Within r2SCAN with hybrid band edges, an a-Si₀.₇Tb₀.₃O₁.₁₃N₀.₄₈/gallium nitride stack (remark: a learned potential made the glass; this method failed a lab check: barrier for electrons; 4f levels left out) is found to have an electron barrier of 2.65 eV.

the lanthanum oxyorthosilicate (100)/titanium nitride (001) interface was studied in r2SCAN+rVV10 with HSE06 band edges, where its electron barrier equals 1.75 eV.